Na2CrF4 [P21/c] was studied in r2SCANh, where its computed energy band gap equals 3.09 eV.

Within r2SCAN, Ir2Sn2Si [P63/mmc] is found to have a net magnetization of 0.00 μB/atom.

Within r2SCAN, magnesium indium telluride (MgIn₂Te₄) [I-4] is found to have a bulk elastic modulus of 25 GPa.

GaHf₃N₄ [Pm-3m] was studied in r2SCAN+rVV10, where its net magnetization equals 0.00 μB/atom.